Within PET-OMat-S (machine-learned potential), In_B in BaBiBS₄ [P1̄] (1 in every 6 substituted) is found to have a substitution energy E_sub of 0.98 eV.

Within r²SCAN, Mo_W in Nb₆WRh [Pm3̄] (1 in every 4 substituted) is found to have a substitution energy E_sub of -0.05 eV.

MnCoTe₂ [P4̄m2] was studied in HSE (remark: doubtful), where its maximum site-projected spin moment equals 4.124 μB.

Within revTPSS, copper(I) tetracyanoborate (CuBC₄N₄) [P4̄3m] is found to have a V/N of 16.1 Å^3/atom.

B3PAsSb [Cm] was studied in r²SCAN, where its enthalpy of formation equals -0.03 eV per atom.

The (010) surface of CdZn2Te3 [Imm2] (6.6 Å film) was studied in LDA, where its ionisation energy equals 5.47 eV.

V_O× in Mg₂Sc₆CO [Fm3̄m] (40-atom supercell, elemental reference states) was studied in HSE (remark: doubtful: it includes the strain energy of another functional's geometry), where its E_form equals 6.50 eV.

A 2D form of InGaSeTe [P3m1] (1 monolayer) was studied in rVV10 (remark: doubtful), where its CBM depth below vacuum equals 5.14 eV.

Experimentally, CuSbS2 (Pnma) has an optical gap of 1.5 eV (surface oxidised to antimony oxide, optical measurements). A vanadium-on-Cu substitution in chalcostibite copper antimony disulfide (1 in every 8 substituted) was studied in HSE (remark: doubtful: the moment doesn't fit the electron count, so bands are partly filled on this k-mesh), where its calculated largest spacing between adjacent energy levels near the Fermi level equals 0.243 eV, its calculated HOMO-LUMO gap equals 0.000 eV, its net magnetic moment of the simulation cell (spin only) equals 2.999 μB and its maximum site-projected spin moment equals 2.332 μB.

Within GGA-PBEsol, Hf_Nb in L21 NbNi₂Ga (1 in every 8 substituted) is found to have a substitution energy E_sub of -0.90 eV.

In the lab, undoped Tl6SI4 (P4/mnc) shows a band gap of 2.04 eV (direct). Cd_Tl (site 1 of 2) in Tl₆SI₄ [P4/mnc] (1 in every 24 substituted) was studied in N12-SX, where its calculated largest spacing between adjacent energy levels near the Fermi level equals 1.136 eV, its calculated HOMO-LUMO gap equals 0.464 eV, its net magnetic moment of the simulation cell (spin only) equals 1 μB and its maximum site-projected spin moment equals 0.277 μB.

Within MACE-MPA-0 (machine-learned potential), the (010) surface of LaTaN2O [Pmc21] (11.3 Å film) is found to have a γ_surf of 1.31 J/m².